| crystal | system | functional | remark | Ga segregation energy relative to the film center, negative when favorable [eV per Ga] |
|---|---|---|---|---|
| a free-standing (001) film of 6 cation layers cut from polar orthorhombic (Pca21) Hf0.5Zr0.5O2 | polar axis c, Hf and Zr in alternate planes, 1×2 cell, with 2 × (OH⁻ added on the positive face and H⁺ added on the negative face), doped with 2 Ga for Hf and 1 O vacancy per 53 Å² cell, dopants in the outermost cation layer at the polarization's negative face | LDA on r²SCAN+rVV10 geometries | the same calculation in r2SCAN+rVV10 missed its lab check; includes a lasting rearrangement of the host; the doped film is only metastable with the dopants in the middle; includes a lasting rearrangement of the host with the dopants in the middle; includes a rearrangement of a face with the dopants in the middle | -0.887 |